Calculated properties

Task: estimate the DFT (PBEsol) result for the (001) surface of rock-salt ZrN (space group Fm-3m) (4.6 Å film).
Answer: surface energy 1.6 J/m²

Q: What does PET-MAD-S 1.6 (machine-learned potential) give for a (112̄0) slab of BeSnAs₂ (space group R3m) (slab thickness = 7.9 Å)?
A: The surface energy is 0.7 J/m².

Task: estimate the PET-MAD-S 1.6 (machine-learned potential) result for a (112̄0) slab of HfTiN₂ (space group P6̄m2) (slab thickness = 7.5 Å).
Answer: surface energy 2.8 J/m²

Task: estimate the DFT (PBE) result for the (100) surface of FeMoAs2 (space group Pmn21) (10.0 Å film).
Answer: surface energy 1.4 J/m²

Task: estimate the DFT (PBE) result for the (100) surface of CoNiSi4 (space group Pmmn) (5.7 Å film).
Answer: surface energy 1.6 J/m²

Q: What does PET-OMat-S (machine-learned potential) give for a (112̄0) slab of In₃Al₂AsSb₄ (space group R3m) (slab thickness = 8.9 Å)?
A: The surface energy is 0.4 J/m².

Task: estimate the DFT (PBEsol) result for a (001) slab of rutile tin(IV) oxide (slab thickness = 4.8 Å).
Answer: surface energy 2.2 J/m²

Q: What does DFT-LDA give for a (010) slab of CdZnSb₃I (space group Cc) (slab thickness = 5.0 Å)?
A: The surface energy is 0.4 J/m².

Task: estimate the optB86b-vdW result for the (010) surface of Nb2GeS (space group Imm2) (3.5 Å film) (remark: doubtful: it includes the strain energy of another functional's geometry).
Answer: surface energy 2.1 J/m²

Task: estimate the DFT-LDA result for a (010) slab of double perovskite MgLa₂TiO₆ (slab thickness = 5.7 Å) (remark: doubtful: it includes the strain energy of another functional's geometry).
Answer: surface energy 1.3 J/m²

In the lab, Bi (phase not stated) shows a mean surface energy of 0.55 J/m² (523 K).
Q: What does DFT (PBE) give for a (112̄0) slab of rhombohedral elemental bismuth (slab thickness = 11.5 Å)?
A: The surface energy is 0.3 J/m².

Task: estimate the r2SCAN meta-GGA result for a (100) slab of CuSn₄AuBi₄ (space group C2) (slab thickness = 9.9 Å) (remark: doubtful: it includes the strain energy of another functional's geometry).
Answer: surface energy 0.3 J/m²

Q: What does BLYP give for the (10-10) surface of wurtzite AlN (space group P63mc) (13.6 Å film) (remark: doubtful: it includes the strain energy of another functional's geometry)?
A: The surface energy is 2.2 J/m².

Task: estimate the MACE-MPA-0+D3(BJ) (machine-learned potential) result for a (010) slab of γ-YDS (space group P2₁/c) (slab thickness = 16.2 Å).
Answer: surface energy 1.3 J/m²

Task: estimate the EAM (force field) result for the (010) surface of Ta2WMo3 (space group Amm2) (6.9 Å film).
Answer: surface energy 2.2 J/m²

Q: What does PW91 give for a (112̄0) slab of SrAuBi (space group P6₃/mmc) (slab thickness = 9.8 Å) (remark: doubtful: it includes the strain energy of another functional's geometry)?
A: The surface energy is 0.5 J/m².